Q: What does r²SCAN+rVV10 give for monoclinic MgGeF4 (C2, monoclinic)?
A: The rms displacement at 298 K (Mg, a) is 0.120 Å, the rms displacement at 298 K (Mg, b) is 0.102 Å, the rms displacement at 298 K (Mg, c) is 0.104 Å, the rms displacement at 298 K (Ge, a) is 0.109 Å, the rms displacement at 298 K (Ge, b) is 0.145 Å and the rms displacement at 298 K (Ge, c) is 0.120 Å.

Task: estimate the hybrid DFT (HSE06) result for rhombohedral K4Pu3ZrTe8 (R-3m, rhombohedral).
Answer: calculated band gap 0.44 eV

Q: What does r²SCAN with spin–orbit coupling give for tetragonal HfNi9Zn2 (P4/mmm, tetragonal)?
A: The magnetic anisotropy constant is 0.14 MJ/m³, the magnetic anisotropy energy is 0.015 meV per magnetic atom, the magnetic anisotropy field is 1.5 T, the magnetic hardness parameter is 1.77 and the bound on the energy product is 11 kJ/m³.

Task: estimate the DFT (r2SCAN) result for CaIr2Ge2 (I4/mmm).
Answer: field gradient Vzz (Ir) 3.82 ×10²¹ V/m² and field gradient's asymmetry (Ir) 0.00

Task: estimate the r²SCAN with spin–orbit coupling result for monoclinic Ta2Co3Ni2 (C2/m, monoclinic).
Answer: orbital moments (spins along b, Ta) 0.000 μB, orbital moments (spins along [102], Ta) 0.005 μB and orbital moments (spins along [102], Ni) -0.006 μB

Q: What does r²SCAN with HSE06 band edges give for Al on Mg's site in Mg2SiO4 (Fd-3m) (in the growth that favours it most) (remark: further charges may be stable)?
A: The formation energy with Fermi level in mid gap is -0.17 eV.

Task: estimate the DFT (r2SCAN) result for tetragonal Ta2Nb3Au (P4/mmm, tetragonal).
Answer: field gradient Vzz (Au) -13.6 ×10²¹ V/m² and field gradient's asymmetry (Au) 0.00

Task: estimate the DFT (r2SCAN) result for the 193Ir Mössbauer spectrum of LaRuIr2Al4 (R-3m).
Answer: quadrupole splitting (Ir) -0.38 mm/s, field gradient Vzz (Ir) -2.46 ×10²¹ V/m² and field gradient's asymmetry (Ir) 0.00